Calculated properties

Calculations on the band of the antisymmetric deformation of CH3 bonded to C (mixed with the antisymmetric deformation of CH3 bonded to N; scissor of CH2 bonded to C and N; 5 modes per cell) at the reacting site before the step (O)2Hf(NEtMe)2* + H2O → (O)2Hf(NEtMe)(OH)* + HNEtMe (earlier: Hf(NEtMe)4 binds at O-H and loses NEtMe as HNEtMe, then the grafted group loses NEtMe as HNEtMe to another O-H) on amorphous SiO2 with 4.1 OH per nm² (1.5 nm² cell) with PBEsol (remark: not checked against measurements; one small patch, and a learned potential made the glass) yield an infrared intensity (per cell, field normal to the surface) of 2.5 km/mol.